DFT results

- gas-phase dissociation NHBr2⁻ (in loosely held pieces) → NHBr⁻ (as loosely held pieces) + Br: ωB97M-V//ωB97X-D3(BJ) (remark: not checked against measurements) E_diss at 0 K 2.23 eV
- bare W(110), MoCl5 adsorbed on a full inhibitor layer of pentanenitrile (bound by BuCN → C5H8N* + ½ H2; 2.7 per nm²), less one molecule per cell,, 1.48 nm² cell, gas at 10 Pa: transition-state theory on rev-vdW-DF2//r2SCAN+rVV10 (remark: not checked against measurements; its electronic state is in doubt; with estimated vibrations) log10(θ) at adsorption-desorption equilibrium for the intact molecule, 400 °C, reactions ignored 0.0
- hydroxylated m-HfO2(-111) (2.3 terminal OH and 2.3 μ-OH per nm²), band of the bend of OH bonded to two Hf (the 3rd highest in wavenumber of 5 such; one mode per cell) at the reacting site after the step O-H* + HfI4 → O-HfI3* + HI, cell area 1.3 nm²: rev-vdW-DF2 (remark: not checked against measurements; the product may have lower forms) out-of-plane IR intensity per cell 2.9 km/mol
- α-cristobalite SiO2(101) surface with 4.9 single silanols/nm², etch step (*CH2)(*O)2SiF + HCl(g) → (*CH2)(*O)SiClF + *OH (HCl breaking the Si-O back bond; CH2 in place of one of the site's O neighbours), 1.63 nm² surface cell: r2SCAN+rVV10 calculated pre-reaction bandgap of the thin slab with surface states 6.70 eV, calculated transition-state bandgap of the thin slab with surface states 6.34 eV, calculated thin-slab band gap including surface states with the products adsorbed 6.48 eV
- tantalum [Im-3m, no. 229], sheared along [11-1] on (112), cell otherwise free to relax: GGA-PBEsol τ_true at shear strain γ = 35% 14.2 GPa, τ_true at shear strain γ = 38.5% 14.7 GPa, τ_true at shear strain γ = 42% 14.8 GPa, τ_true at shear strain γ = 45.5% 14.5 GPa
- diamond cubic silicon [Fd-3m, no. 227], substitutional Mg impurity, spin magnetic moments of 1 and 0 μB in charge states -1 and -2, respectively: DD-r2SCAN + one-dimensional multiphonon theory with HSE06 coupling (remark: the carrier changes its orbital on the way; from an extrapolated curve; other routes probably dominate; such values missed their lab check badly, and real capture can be far faster) direct multiphonon hole capture cross-section at 300 K, charge state -2 7.6e-21 cm²
- the reaction CN* → C* + N* on Ru(0001): harmonic transition-state theory on optB88-vdW//rev-vdW-DF2 (remark: the same calculation in rev-vdW-DF2 missed its lab check on barriers; the barrier may be too low, as DFT didn't follow the whole path) lg(k_fwd/s⁻¹) at 200 °C -2.0, lg(k_fwd/s⁻¹) at 300 °C 0.6, lg(k_fwd/s⁻¹) at 400 °C 2.4, log10(k_rev/s⁻¹) at 300 °C, per site at unit coverages -6.6
- freestanding ZrO2 membrane with (100) faces and 4 cation layers, derived from the antipolar orthorhombic Pbca polymorph, Miller indices referred to a 10.1 × 5.3 × 5.1 Å cell, clean surface: LDA on r2SCAN+rVV10 geometries (remark: not checked against measurements) surface energy per unit area (mean of both faces) 1.9 J/m^2, total energy relative to the bulk m-phase (P21/c) 837.3 meV per cation, energy of the uncleaved crystal above the bulk monoclinic phase (space group P21/c) 26.4 meV per cation, absolute vacuum-level difference between the two surfaces 0.00 eV
- bare CoSi2(111) slab whose topmost trilayer is Si–Co–Si, Si atom (bonded to H and 3 N) of intact adsorbed SiH(NMe2)3, at a coverage of 0.91/nm²: RPBE ΔSCF on r2SCAN+rVV10 geometries (remark: not checked against measurements; at best metastable, as a reacted form is lower; the hole is probably overscreened in this small cell) core-level Si 2p3/2 binding-energy shift (relative to Si bonded to H and 3 N in gaseous SiH(NMe2)3, after adding the adsorbate-free surface's work function) 1.34 eV
- P_Sc substitution at the Σ5 (310)[001] STGB in Cu3Au-type Al3Sc, solute coverage 0.95 atoms/nm²: r²SCAN (remark: not checked against measurements) minimum E_seg with respect to an equivalent bulk Al3Sc site (negative if bound) -1.59 eV
- gas-phase reaction SiI3N(C(CH3)(NCH(CH3)2))(CH(CH3)2) → SiI2N(C(CH3)(NCH(CH3)2))(CH(CH3)2) + I: a collision-limit estimate on PBE0-D3(BJ) with Lindemann falloff (remark: not checked against measurements) log10(k_max / s⁻¹) at 300 °C in 100 Pa N2, with k_max an upper bound on the rate constant -5.3
- amorphous Si3N4 with 4.3 F and 4.3 NH per nm², inhibitor layer of (dimethylamino)trimethylsilane (bound by SiMe3(NMe2) → SiC3H9* + C2H6N*, opening a bond of the surface), 1.16 nm² cell: HSE06-D3(BJ)//r2SCAN+rVV10 (remark: r2SCAN+rVV10 missed its lab check on layers' densities and losses; another form might fill its gaps; one patch of a glass that a learned potential made; the slab has a lower form; this layer may not form) reaction energy per additional molecule on increasing the coverage from 0 to 0.9 nm⁻² -0.87 eV, reaction energy per additional molecule on increasing the coverage from 0.9 to 1.7 nm⁻² 1.36 eV
- the aqueous oxidation of the Si-H bond of SiH2(SiH3)-H (a cluster model of silicon) by peracetic acid, 3 further explicit waters, etchant at 1 mol/L, multistep oxidation: r2SCAN-D4/SMD//B3LYP-D4 (remark: this method missed its lab check; the change with temperature is unreliable) per-bond log10 TST rate (rate in s⁻¹) for 1 M etchant at T = 80 °C -5.7
- InP [F-43m], under a constant hydrostatic pressure of 8 GPa, in tension along [100], other stresses relaxed, stress and strain counted from the hydrostatic state: r²SCAN (remark: not checked against measurements; in r2SCAN an instability sets in before the peak) ideal tensile strength (ITS, first local maximum in true stress) 24.2 GPa, engineering strain corresponding to the ideal tensile strength 32.5 %
- ClF3 on TiN(111) capped by 1 ML O in the N lattice sites of the next layer, coverage 1.08 per nm², reacted: split into FCl (unbound) and 2 × F (on Ti), 2 Cl-F bonds opened: r2SCAN+rVV10 (remark: not checked against measurements; an idealized termination; other products may be lower) adsorption energy of the reacted state relative to the gas-phase molecule (negative if exothermic) -6.96 eV
- OH on Ni-terminated δ-Ni2Si(100), indexed with b < a < c: rev-vdW-DF2 q_Bader(ads) -0.74 e, work function shift on adsorption at 1 adsorbate per 1.05 nm² -0.19 eV, highest adsorbate normal-mode frequency (harmonic approximation) 3604 cm^-1
- reactant complex for MoOCl4(g) + Si(OH)(CH3)(OSiH3)2(g) → MoO(OSi(CH3)(OSiH3)2)Cl3(g) + HCl(g), singlet; second reactant: a molecular model of a silanol beside a methyl; surface modeled: a low-k organosilicate: ωB97X-D3(BJ) H-Cl bond distance (bond that forms during the reaction) 2.62 angstrom, H-Cl MBO (bond formed on reaction) 0.00
- O vacancy near the interface of the (001) face of monoclinic HfO2 on amorphous SiO2, 3.5 Å into monoclinic HfO2 from interface 2, site bonded to 3 Hf: TASK (remark: one site in one model; the same calculation in HSE06 missed its lab check) trap level Et(0/-1) above EV of monoclinic HfO2 5.02 eV, trap level Et(-1/-2) above EV of monoclinic HfO2 5.14 eV
- water-solvated B(OH)2-NHBH2, reactant state, dash marks the bond to be attacked: B3LYP-D4/C-PCM B-N bond distance (bond to the leaving group) 1.450 angstrom
- amorphous oxide with a metal composition of In:Ga:Zn = 2:1:1, O atom (neighbours In at 2.06 Å (which has 5 O), In at 2.10 Å (5 O), In at 2.13 Å (6 O); 2.87 Å from the defect) at an O vacancy holding one H (charge -1; as H on metal; the missing O was bonded to 3 In and 1 Ga; nearest metals In at 1.8 Å, In at 2.4 Å, Ga at 2.6 Å, In at 3.5 Å and In at 3.6 Å): LAK ΔSCF on r2SCAN geometries (remark: not checked against measurements; a learned potential made the glass; it may ionize in a larger cell; metals trap two of the electrons, and in HSE06 such forms are almost never as stable as charge +1; includes a lasting rearrangement of the glass; without the cell's charged background, about 0.2 eV higher per unit of positive charge) oxygen 1s core-level binding energy minus its mean value in the film without defects -0.46 eV
- the reaction SiC* → C* + Si* on Al-terminated θ-CuAl2(001): RPBE//rev-vdW-DF2 (remark: not checked against measurements) ΔE_rxn (species adsorbed separately) -0.54 eV
- interstitial F in a non-crystalline In-Ga-Zn mixed oxide (In:Ga:Zn = 1:1:4 by moles of metal), fluoride when the charge is -1, with F bonds of 2.06 Å to Zn, 2.16 Å to In and 2.48 Å to a second Zn, Fermi level at the CB minimum, μ_F taken from ½F2: r²SCAN (remark: a learned potential made the glass; not checked against measurements; one site in one model) E_form, charge state -1 -3.38 eV
- fluorinated anatase TiO2(101) with an F coverage of 10.3 nm⁻², reaction Ti(acac)2* + F* + Sn(acac)2(g) → Ti(acac)3* + SnF(acac)(g) at a top Ti atom (originally bonded to 4 O and 2 F), 1.16 nm² surface cell: r2SCAN+rVV10 (remark: not checked against measurements; a state may be metastable; crowded by its periodic images) ΔE of ligand uptake 0.56 eV
- CH3O-covered Cu(111), surface cell area 0.9 nm²: rev-vdW-DF2 (remark: a forced packing, past saturation) work function for an areal density of 12.2 adsorbates per nm² 4.57 eV, q_Bader per adsorbate (average, 12.2 nm⁻²) -0.55 e